First-principles data

| Formula | Space group | System | expt. | Method | Remark | Result |
|---|---|---|---|---|---|---|
| brannerite-type ZnV2O6 | C2/m | +2% uniaxial strain along [001], other dimensions held | - | mBJ | - | harmonic mean of the directional hole effective masses 1.585 m_e |
| SnInCu2 | No. 26 | - | - | PET-OMat-S (machine-learned potential) | - | lowest zone-centre optic mode frequency (negative when imaginary) 56.19 cm^-1 |
| ZnPbMg2Te4 | No. 6 | +1.5% uniaxial strain along [100] | - | GGA-PBEsol | - | strong-absorption onset (α = 10 μm⁻¹) 1.879 eV; reflectivity R(λ = 589 nm) 37.90 %; n at 589 nm 4.011; k (589 nm) 0.851; n at 193 nm 1.155; k (193 nm) 2.160 |
| Ge3PO4F3 | No. 146 | - | - | rev-vdW-DF2 | - | theoretical smallest direct gap 4.484 eV |
| BiCoS3 | No. 12 | - | - | HSE06 hybrid DFT | - | theoretical smallest direct gap 1.459 eV |
| AlIrTiCa | No. 216 | - | - | DFT-LDA | - | lowest zone-centre optic mode frequency (negative when imaginary) 158.9 cm^-1 |
| Sc2Ge2O7 | No. 12 | at 9 GPa | - | r2SCAN meta-GGA | - | G_Hill 59.06 GPa; VRH Young's modulus 159.1 GPa; ν_H 0.347; isotropic aggregate V_P 7.546 km s⁻¹; polycrystalline transverse sound velocity 3.656 km s⁻¹ |
| NbNi2Ge2 | No. 139 | - | - | HSE06 hybrid DFT | without LO-TO splitting | top zone-centre optical mode 333 cm^-1 |
| W2V6Ti3Ta | No. 166 | R-3m order with 50% unlike pairs | - | N12 | doubtful: it includes the strain energy of another functional's geometry | energy relative to the R3m ordering 0.358 meV atom⁻¹ |
| Hf2S2TeSe | Pmc21 | - | - | r2SCAN+D3(BJ) | doubtful | V/N 26 Å³ per atom |
| PbSi7C3Ge5 | R3m | - | - | OFR2 | - | density of states within about 0.4 eV of the Fermi energy 0.106 states/eV per atom |
| Lu2OS2 | No. 14 | - | - | PBE0 | - | theoretical energy band gap 4.5 eV |
| In2TaZr3C2 | No. 156 | - | - | r2SCAN meta-GGA | - | elastic stiffness c33 240.1 GPa; elastic stiffness c44 93.35 GPa; ν_H 0.231; isotropic aggregate V_P 5.525 km s⁻¹; polycrystalline transverse sound velocity 3.267 km s⁻¹; elastic Debye temperature θ_D 414.3 K |
| Ni2TaZrGe4 | No. 99 | +2.4% shear strain between [001] and [100] | - | DFT-LDA | - | density of states within about 0.2 eV of the Fermi energy 0.764 states/eV per atom |
| Bi2SnCd | No. 225 | at 3 GPa | - | HSE06 hybrid DFT | - | theoretical energy band gap 0.0 eV |
| Cu3Se2 | No. 155 | +2.4% biaxial strain in the (0001) plane | unstrained Cu3Se2 (umangite, tetragonal, P-421m): density = 6.604 g/cm³ (298 K, natural mineral) | r2SCAN meta-GGA | - | cell parameter a 6.412 Å; c lattice constant 7.216 Å; ρ_calc 6.758 g/cm3; average distance from each atom to its closest neighbor 2.496 Å; min. Se–1NN distance 2.496 Å; distance from selenium to the furthest atom in its first coordination sphere 2.500 Å |